Computed values

- LaScGeN2O2 in P3m1: WC average volume per atom 15.5 Å^3/atom